Task: estimate the the study of a defect (r2SCAN, against HSE06's band edges) result for Sb_Mo in Nb2MoO8 (P1, no. 1).
Answer: E_form (mid-gap Fermi level, growth conditions favoring the defect) 1.80 eV

Q: What does the study of a defect (r2SCAN, against HSE06's band edges) give for F_i in pyrochlore scandium disilicate (Fd-3m, no. 227)?
A: The E_form (mid-gap Fermi level, growth conditions favoring the defect) is 3.44 eV and the interstitial formation energy at mid-gap (elemental reference) is 0.35 eV.

Task: estimate the the study of a defect (r2SCAN+rVV10, against HSE06's band edges) result for interstitial Se in In5SnSb3Te (P1).
Answer: E_form (mid-gap Fermi level, growth conditions favoring the defect) 2.00 eV and interstitial formation energy at mid-gap (elemental reference) 0.66 eV

Q: What does the study of a defect (r2SCAN, against HSE06's band edges, with one trapped carrier's self-interaction removed) give for Si_Se in Zn3BeSe4 (P-43m, no. 215)?
A: The E_form (mid-gap Fermi level, growth conditions favoring the defect) is 2.44 eV.

Task: estimate the the study of a defect (r2SCAN, against HSE06's band edges, with one trapped carrier's self-interaction removed) result for Cu on Ag's site in Ag2CdSiS4 (I-42m).
Answer: E_form (mid-gap Fermi level, growth conditions favoring the defect) 0.16 eV

Q: What does the study of a defect (r2SCAN, against HSE06's band edges) give for Ta_i in fergusonite lutetium tantalate (C2/c, no. 15)?
A: The E_form (mid-gap Fermi level, growth conditions favoring the defect) is 1.80 eV and the interstitial formation energy at mid-gap (elemental reference) is 1.80 eV.

Q: What does the study of a defect (r2SCAN, against HSE06's band edges) give for a vanadium-for-Zn substitution in cation-ordered wurtzite Zn3WN4?
A: The E_form (mid-gap Fermi level, growth conditions favoring the defect) is 1.22 eV.

Q: What does the study of a defect (r2SCAN+rVV10, against HSE06's band edges, with one trapped carrier's self-interaction removed) give for P_Te in Cd4ZnTe5 (R3m, no. 160)?
A: The E_form (mid-gap Fermi level, growth conditions favoring the defect) is 0.66 eV.

Q: What does the study of a defect (r2SCAN, against HSE06's band edges) give for C_i in La3GaO6 (Cmc2_1, no. 36)?
A: The E_form (mid-gap Fermi level, growth conditions favoring the defect) is 3.80 eV and the interstitial formation energy at mid-gap (elemental reference) is 3.80 eV.

Task: estimate the the study of a defect (r2SCAN, against HSE06's band edges, with one trapped carrier's self-interaction removed) result for B on Si's site in Cd2SnSiP4 (I-4).
Answer: E_form (mid-gap Fermi level, growth conditions favoring the defect) 1.23 eV and mid-gap defect formation energy minimised over sites and allowed chemical potentials 1.23 eV

Q: What does the study of a defect (r2SCAN, against HSE06's band edges) give for O_i in MgHgSi2P4 (I-4, no. 82)?
A: The E_form (mid-gap Fermi level, growth conditions favoring the defect) is 2.18 eV and the interstitial formation energy at mid-gap (elemental reference) is -2.29 eV.

Task: estimate the the study of a defect (r2SCAN, against HSE06's band edges, with one trapped carrier's self-interaction removed) result for F_i in CdBe2Se3 (Fdd2, no. 43).
Answer: E_form (mid-gap Fermi level, growth conditions favoring the defect) 1.44 eV and interstitial formation energy at mid-gap (elemental reference) -2.88 eV